Crystal; Space group; Method; Result
Sc2CrMn3; P63/mmc, no. 194; r2SCAN meta-GGA; "plasma frequency 1.27 eV; rms Fermi velocity 1.04 ×10⁵ m/s; resistivity times mean free path 35.6 ×10⁻¹⁶ Ω m²; lowest plasma frequency 1.15 eV; highest plasma frequency 1.32 eV; resistivity times mean free path along best axis 35.2 ×10⁻¹⁶ Ω m²"
BaLaCuSi3; Fmmm, no. 69; r2SCAN meta-GGA; "interband ε2 (3 eV) 15; interband ε2 (5 eV) 8.5"